First-principles data

| Formula | Space group | Method | Remark | Mean electron mass [electron masses] |
|---|---|---|---|---|
| aluminum chloride oxide | Pca2_1 | rVV10 | - | 0.46 |
| Li2AlGaSeTe3 | P1 | AM05 | doubtful | 0.56 |